Within DFT (LDA), TaW2S4Se2 (space group Cm) (remark: doubtful: it includes the strain energy of another functional's geometry) is found to have an E_form of -1.0 eV/atom.
Within DFT-PBEsol, Sc4TiMnNi6 (space group P-3m1) is found to have an atomic volume of 14 Å^3/atom.
Within rev-vdW-DF2, HF (space group Fm-3m) (1.5 GPa) is found to have an atomic volume of 5 Å^3/atom.
Within MACE-MPA-0 (machine-learned potential), Nb7C2N5 (space group Immm) (ordered Immm structure with 29% unlike-atom pairs) is found to have an atomic volume of 11 Å^3/atom.
Within DFT-r2SCAN, W4CuAgGa2 (space group Pm) (+3% (001) biaxial strain) is found to have an a of 4.508 Å, a length of lattice vector b of 3.276 Å, a c-axis lattice parameter of 8.639 Å, a density of 13.63 g/cm3, a mean nearest-neighbor separation of 2.643 Å and a d_min(Ga–first shell) of 2.605 Å.
In the lab, La2Si2O7 (type G (pseudo-orthorhombic, P21/n), P21/c) at ambient pressure shows a density of 4.71 g/cm³ (powder, X-ray density). Within DFT-r2SCAN, La2Si2O7 (space group C2/m) (10 GPa) is found to have an a of 7.210 Å, a length of lattice vector b of 8.743 Å, a c-axis lattice parameter of 4.683 Å, a density of 5.069 g/cm3, a mean nearest-neighbor separation of 1.746 Å and an average distance from the La site to its 6 nearest neighbors of 2.369 Å.
Within SevenNet-l3i5 (machine-learned potential), Rh8Co (space group I4/mmm) (at 4 GPa) is found to have an atomic volume of 14 Å^3/atom.
VGe2 (space group P6222) (+1.2% biaxial strain in the (11-20) plane) was studied in GAM, where its atomic volume equals 14 Å^3/atom.
Within DFT (LDA), ordered VSe1.75S0.25 (space group P3m1) (FM state) is found to have a near-Fermi-level density of states (DOS, window half-width ≈ 0.4 eV) of 0.722 states/eV per atom, a spin polarization near the Fermi level of 13.18 % and a largest on-site spin moment of 0.782 Bohr magnetons.
Mg5Zr3 (space group I4/mmm) (-1.5% biaxial strain in the (001) plane) was studied in DFT-HSE06, where its near-Fermi-level density of states (DOS, window half-width ≈ 0.2 eV) equals 0.771 states/eV per atom, its E_strained − E_unstrained equals 3.270 meV/atom and its average in-plane stress (tensile positive) equals -1.631 GPa.
C46H26Br6N8O12 (space group P-1) was studied in rVV10 (remark: doubtful), where its electron effective mass equals 7.16 m₀.
Sb3Ga3N5As (space group P3m1) was studied in rev-vdW-DF2, where its atomic volume equals 18 Å^3/atom.
Within optB88-vdW, TaMo3Se7Te (space group P3m1) is found to have a near-Fermi-level density of states (DOS, window half-width ≈ 0.4 eV) of 0.243 states/eV per atom.
Mo5Ag2 (space group C2/m) (on the lattice of Mo5Cu2) was studied in DFT-r2SCAN, where its mean nearest-neighbor separation equals 2.585 Å and its average distance from the Ag site to its 12 nearest neighbors equals 2.755 Å.
ordered ZnS0.5Se0.5 (space group Cm) (uniaxially strained by -0.5% along [100]) was studied in Stillinger-Weber (force field), where its E_strained − E_unstrained equals 0.133 meV/atom and its uniaxial stress (tension positive) equals -0.390 GPa.
EuNi2Sb2 (space group I4/mmm) was studied in DFT-HSE06, where its calculated energy gap equals 0.0 eV.
Ba2CuFeO3S (space group P4/nmm) (-3.6% biaxial strain in the (100) plane) was studied in DFT-r2SCAN, where its reflectance R at λ = 589 nm equals 20.16 %, its index of refraction n for 589 nm light equals 2.623, its imaginary refractive index (589 nm) equals 0.121, its index of refraction n for 193 nm light equals 2.058 and its imaginary refractive index (193 nm) equals 0.978.
Cr2Pt9Cu (space group I4/mmm) (ordered I4/mmm structure with 67% unlike-atom pairs) was studied in DFT-PBEsol, where its near-Fermi-level density of states (DOS, window half-width ≈ 0.4 eV) equals 1.062 states/eV per atom, its spin polarization near the Fermi level equals 35.23 %, its largest on-site spin moment equals 2.519 Bohr magnetons and its energy relative to the P4/mmm ordering equals 0.510 meV/atom.
Within DSH, C5H8N4O4 (space group Cc) (at 2 GPa) is found to have a calculated energy gap of 7.1 eV.
Within PET-OMAD-S (machine-learned potential), ordered ScAs0.5Sb0.5 (space group R-3m) is found to have a C44 of 63.89 GPa, a Poisson's ratio (Hill) of 0.275, a polycrystalline longitudinal sound velocity of 4.934 km s⁻¹, a polycrystalline shear wave velocity of 2.750 km s⁻¹ and a Debye temperature ΘD from the average sound velocity of 325.3 K.
Ti8AgPdZn2 (space group I4/mmm) was studied in optB86b-vdW, where its near-Fermi-level density of states (DOS, window half-width ≈ 0.4 eV) equals 0.800 states/eV per atom.
Within PBEsol+U, K2NiPbO4 (space group P2/m) (FM state) is found to have a magnetization M of 0.2 Bohr magnetons per atom.
Ge2SnSSe5 (space group Cm) was studied in SCAN+rVV10, where its E_form equals -0.2 eV/atom.
Within SevenNet-l3i5+D3(BJ) (machine-learned potential), CdGaSbS (space group R3m) is found to have a bulk modulus B0 of 46 GPa.